First-principles data

At the PBE level, CsRbGa2S4 [C2] shows a minimum atomic pair distance r_min of 2.324 Å.
According to PBE, HfNbAl6 [C2/m] has a minimum atomic pair distance r_min of 2.724 Å.
At the PBE level, W2Mo5 [C2/m] shows a minimum atomic pair distance r_min of 2.740 Å.
At the PBEsol level, Ru2PtNi [Cm] shows a minimum atomic pair distance r_min of 2.567 Å.
According to r2SCAN, Ga3AlN2P2 [Cm] has a minimum atomic pair distance r_min of 1.878 Å.
According to PBE, W2Mo [C2/m] has a minimum atomic pair distance r_min of 2.746 Å.
According to PBE, beta-Ga2O3 [C2/m] has a minimum atomic pair distance r_min of 1.859 Å.
According to PBEsol, CoMoGe2 [P21] has a minimum atomic pair distance r_min of 2.361 Å.